Simulation summary

LDA run on LaAuZnAs2 in P3m1, neutral antisite As on the Zn sublattice (As_Zn), relative to the pure elements, supercell of 45 atoms (remark: doubtful: it includes the strain energy of another functional's geometry) finished: defect formation energy = 1.3 eV
HSE06 run on SrMg2Zn9 in C2/m, neutral antisite Zn on the Mg sublattice (Zn_Mg), relative to the pure elements, supercell of 36 atoms (remark: doubtful: it includes the strain energy of another functional's geometry) finished: defect formation energy = 0.5 eV
r²SCAN run on ordered GaP0.25As0.75 in P3m1, neutral Ga-site vacancy (V_Ga) (site 4 of 8), relative to the pure elements, supercell of 48 atoms (remark: doubtful) finished: defect formation energy = 4.7 eV
PBEsol+D3(BJ) run on Ba3Sr3AgZn2 in P31m, neutral B interstitial (B_i), relative to the pure elements, supercell of 27 atoms (remark: doubtful: it includes the strain energy of another functional's geometry) finished: defect formation energy = 1.2 eV
r²SCAN run on Y3Sc2InN6 in P2/m, neutral Sc-on-Y antisite (site 1 of 2), 24-atom cell, from the pure elements finished: defect formation energy = -0.4 eV
BEEF-vdW run on ordered Hf0.5Zr1.5N in Cmmm, neutral N-site vacancy (V_N) (site 1 of 3), relative to the pure elements, supercell of 24 atoms (remark: doubtful: it includes the strain energy of another functional's geometry) finished: defect formation energy = 4.0 eV
PET-OMAD-S (machine-learned potential) run on HfSeTe in P1, neutral Hf-site vacancy (V_Hf) (site 1 of 5), relative to the pure elements, supercell of 30 atoms (remark: doubtful: it includes the strain energy of another functional's geometry) finished: defect formation energy = 4.6 eV
optB88-vdW run on ZrIrGa5 in P4/mmm, neutral Ir-site vacancy (V_Ir), relative to the pure elements, supercell of 28 atoms (remark: doubtful: it includes the strain energy of another functional's geometry) finished: defect formation energy = 1.1 eV
r2SCAN+SOC run on Ti5NbAl2C4 in P3m1, neutral Al-site vacancy (V_Al) (next to 6 Al and 6 Ti), relative to the pure elements, supercell of 48 atoms (remark: doubtful: it includes the strain energy of another functional's geometry) finished: defect formation energy = 3.0 eV
LDA run on Ti2Pt2Pd in P4/mbm, neutral Ti-site vacancy (V_Ti), relative to the pure elements, supercell of 30 atoms (remark: doubtful: it includes the strain energy of another functional's geometry) finished: defect formation energy = 3.6 eV
PET-MAD-S 1.6 (machine-learned potential) run on ordered ZnS0.25Te0.75 in P1, neutral Te-site vacancy (V_Te) (site 1 of 3), relative to the pure elements, supercell of 32 atoms finished: defect formation energy = 3.3 eV
SOGGA run on MgNi6Ga8 in R-3, neutral antisite Mg on the Ga sublattice (Mg_Ga) (6-fold site), relative to the pure elements, supercell of 30 atoms (remark: doubtful: it includes the strain energy of another functional's geometry) finished: defect formation energy = 0.8 eV
HSE06+D3(BJ) run on Ti2Pd3Te8Se2 in P3m1, neutral antisite Ti on the Pd sublattice (Ti_Pd) (site 3 of 3), relative to the pure elements, supercell of 45 atoms (remark: doubtful: it includes the strain energy of another functional's geometry) finished: defect formation energy = -1.2 eV
HSE06 run on Y2Pt2Bi in P4/mbm, neutral antisite Y on the Pt sublattice (Y_Pt), relative to the pure elements, supercell of 30 atoms (remark: doubtful: it includes the strain energy of another functional's geometry) finished: defect formation energy = 3.0 eV
r²SCAN run on Rh5Pt in P-62m, neutral Pt vacancy, 36-atom cell, Rh-rich finished: defect formation energy = 1.8 eV
PBEsol run on MgZn5O6 in Pm, neutral Zn-site vacancy (V_Zn) (site 2 of 5), relative to the pure elements, supercell of 24 atoms finished: defect formation energy = 5.6 eV
r2SCAN-L run on TaMoS3Se in P3m1, neutral Mo-site vacancy (V_Mo) (next to 3 S and 3 Se), relative to the pure elements, supercell of 36 atoms (remark: doubtful: it includes the strain energy of another functional's geometry) finished: defect formation energy = 5.5 eV
HSE06 run on RhCu2In in I-4m2, neutral antisite In on the Rh sublattice (In_Rh), relative to the pure elements, supercell of 32 atoms (remark: doubtful: it includes the strain energy of another functional's geometry) finished: defect formation energy = 1.7 eV
r2SCAN+D3(BJ)-ATM run on Ag5InF8 in I-4, neutral Ag-site vacancy (V_Ag) (11-fold site), relative to the pure elements, supercell of 28 atoms (remark: doubtful: it includes the strain energy of another functional's geometry) finished: defect formation energy = 1.0 eV
r2SCAN+D3(BJ) run on Mg2ScZn9 in C2/m, neutral B interstitial, 36-atom cell, from the pure elements finished: defect formation energy = 2.3 eV
PET-OMAD-S (machine-learned potential) run on Ba2MgCu3As4 in P-4m2, neutral antisite As on the Cu sublattice (As_Cu) (4-fold site), relative to the pure elements, supercell of 30 atoms finished: defect formation energy = 1.3 eV
r²SCAN run on PtPd in P-6m2, neutral Pt-site vacancy (V_Pt), 36-site supercell, μ_Pt at the Pt-rich limit finished: defect formation energy = 1.4 eV
PET-OMat-S (machine-learned potential) run on TiCoNi4Al4 in P1, neutral Ni vacancy (next to 6 Al and 2 Ti), 30-atom cell, from the pure elements finished: defect formation energy = 1.3 eV
SevenNet-0 (machine-learned potential) run on LuCu2O4 in I4_1/a, neutral F interstitial (F_i), relative to the pure elements, supercell of 28 atoms finished: defect formation energy = 0.1 eV